| Compound | Symmetry | Functional | Result |
|---|---|---|---|
| Ta5Sn2Si | I4/mcm | r2SCAN | nearest neighbours (Si–Si) 2.57 Å; nearest neighbours (Ta–Ta) 2.57 Å; nearest neighbours (Ta–Si) 2.68 Å; nearest neighbours (Ta–Sn) 2.79 Å |
| Mn2PdCl8 | C2/m | r²SCAN+U+rVV10 | nearest neighbours (Mn–Cl) 2.20 Å; nearest neighbours (Pd–Cl) 2.31 Å |
| Gd3Al2 | P42/mnm | r2SCAN | nearest neighbours (Al–Al) 2.74 Å; nearest neighbours (Gd–Al) 3.12 Å |
| PtInTe4 | C2/m | r²SCAN+rVV10 | nearest neighbours (Pt–Te) 2.72 Å; nearest neighbours (In–Te) 2.93 Å |
| NbV6Ru5 | Cmmm | r2SCAN | nearest neighbours (V–Ru) 2.59 Å; nearest neighbours (Nb–V) 2.60 Å |
| C20H20Br2CuN4O4 | P-1 | r²SCAN+rVV10 | nearest neighbours (H–C) 1.08 Å; nearest neighbours (C–O) 1.24 Å; nearest neighbours (N–C) 1.33 Å; nearest neighbours (Cu–O) 1.93 Å; nearest neighbours (Cu–Br) 2.41 Å |
| C4H6S3 | P21/c | r²SCAN+rVV10 | nearest neighbours (C–H) 1.09 Å; nearest neighbours (C–S) 1.67 Å |
| TaNb2Au | P4mm | r2SCAN | nearest neighbours (Nb–Nb) 2.81 Å; nearest neighbours (Ta–Nb) 2.82 Å; nearest neighbours (Ta–Au) 2.88 Å |
| La2MgIn | P4/mmm | r2SCAN | nearest neighbours (La–In) 3.44 Å; nearest neighbours (La–Mg) 3.44 Å |
| Y2Rh3Ir | R-3m | r2SCAN | nearest neighbours (Rh–Rh) 2.65 Å; nearest neighbours (Rh–Ir) 2.66 Å; nearest neighbours (Y–Ir) 3.11 Å |
| BaSr3Ga2 | Pmc21 | r2SCAN | nearest neighbours (Sr–Ga) 3.25 Å; nearest neighbours (Ba–Ga) 3.50 Å |
| LiNpBr4 | Imma | r²SCAN+rVV10 | nearest neighbours (Li–Br) 2.70 Å; nearest neighbours (Np–Br) 2.85 Å |